Compound & Space group & Theory & Remark & Result \\
\hline
NH$_{4}$TiOF$_{3}$ & Pma2 & r2SCAN+rVV10 & has imaginary modes & wavenumber of the most imaginary phonon mode -213 cm-1; max. phonon frequency 3454 cm-1; maximum longitudinal phonon frequency at the Gamma point 3450 cm-1 \\
lanthanum copper cobalt oxide La$_{3}$Cu$_{2}$CoO$_{9}$ & P$\bar{3}$m1 & r2SCAN+U & has imaginary modes & wavenumber of the most imaginary phonon mode -172 cm-1 \\